In₂GaSb₃ in C222, orthorhombic | MACE-MPA-0 (machine-learned potential) | cell volume per atom: 33.9 Å³/atom